{"compound": "α-cristobalite SiO2(101) with 4.9 single silanols per nm²", "system": "surface O atom (bonded to H and Si, and to Hf of the adsorbate; level with the adsorbate-free surface's top heavy atom) beside the adsorbed product of the step O-Hf(NEtMe)3* + H2O → O-Hf(NEtMe)2(OH)* + HNEtMe (earlier: Hf(NEtMe)4 binds at O-H and loses NEtMe as HNEtMe), coverage 0.61 per nm²", "method": "HSE06 ΔSCF on r²SCAN+rVV10 geometries", "remark": "its lab check passed, but had no case like this; the product may have lower forms", "O 1s binding energy (referenced to the vacuum level of the adsorbate-free surface, calibrated to one measured line) [eV]": 538.96, "O 1s BE shift from the substrate signal [eV]": 1.00}
{"compound": "amorphous Al2O3 with 7.2 OH groups/nm²", "system": "O atom (bonded to C and Ti; accepting an H bond from O; one of 3 alike) of intact adsorbed Ti(OMe)4, coverage = 0.90/nm2", "method": "PBEsol ΔSCF on r²SCAN+rVV10 geometries", "remark": "its lab check passed, but had no case like this; one small patch, and a learned potential made the glass; the surface is metastable, as it has a lower form", "O 1s binding energy (referenced to the vacuum level of the adsorbate-free surface, calibrated to one measured line) [eV]": 537.17, "O 1s BE shift from the substrate signal [eV]": 1.13}
{"compound": "hydroxylated monoclinic HfO2(-111), with 2.3 terminal OH and 2.3 bridging OH per nm²", "system": "surface O atom (bonded to 3 Hf, and to Si of the adsorbate; 0.9 Å below the adsorbate-free surface's top heavy atom) beside reacted Si2Cl6 (split into Cl5Si2 (on Hf and O) and Cl (on Hf)), coverage 0.76 per nm²", "method": "r²SCAN ΔSCF on r²SCAN+rVV10 geometries", "remark": "its lab check passed, but had no case like this; other products may be lower", "O 1s binding energy (referenced to the vacuum level of the adsorbate-free surface, calibrated to one measured line) [eV]": 535.97, "O 1s BE shift from the substrate signal [eV]": 0.76, "initial-state component of the O 1s binding energy shift with respect to the substrate line [eV]": 0.66, "O 1s final-state shift vs. the substrate line [eV]": 0.10}